hcp Ru (202̄1)[12̄10] symmetrical tilt grain boundary containing Co, occupying Ru lattice sites, 4.18 solutes per nm²; r2SCAN + Landauer transport (remark: this method missed its lab check on pure metals' clean boundaries; what a magnetic solute adds depends strongly on the functional; the functionals differ on the solute's moment; may not be converged); solute contribution to the specific grain boundary resistance 0.147 fΩ m²; AR 0.613 fΩ m²; average reflection probability R 47.9 %; ballistic Landauer conductance per unit area 0.7819 ×10¹⁵ S/m²
O impurity in a Σ3(110) twist boundary of BCC Mo, interstitial occupancy, solute areal density of 2.37×10¹⁴ cm⁻²; r2SCAN + Landauer transport (remark: this method missed its lab check on pure metals' clean boundaries; may not be converged); solute contribution to the specific grain boundary resistance 0.19 fΩ m²; AR 0.950 fΩ m²; average reflection probability R 52.4 %; ballistic Landauer conductance per unit area 0.5510 ×10¹⁵ S/m²
O at the Σ7(321)[1̄11] symmetric tilt GB in fcc Cu, interstitial occupancy, solute areal density of 4.18×10¹⁴ cm⁻²; r2SCAN + Landauer transport (remark: this method missed its lab check on pure metals' clean boundaries; the solute changed the boundary's structure; may not be converged); solute contribution to the specific grain boundary resistance 0.53 fΩ m²; AR 0.686 fΩ m²; average reflection probability R 44.0 %; ballistic Landauer conductance per unit area 0.6405 ×10¹⁵ S/m²